amorphous HfO2 with 6.7 OH/nm², reaction O-H* + Hf(NMe2)4 → O-Hf(NMe2)3* + HNMe2 (Hf(NMe2)4 = tetrakis(dimethylamido)hafnium) at a full inhibitor layer of butyl(dimethylamino)dimethylsilane (bound by SiMe2(nBu)(NMe2) + H* → SiC6H15* + C2H7N; 2.5 per nm²), 1.19 nm² cell, gas at 10 Pa / transition-state theory on optB88-vdW//r2SCAN+rVV10 (remark: not checked against measurements; a surface atom is drawn up, over an unknown barrier; an unconfirmed saddle; one patch of a glass that a learned potential made; with estimated vibrations) / log10(k/s⁻¹) from the adsorbed state at 250 °C: -17.1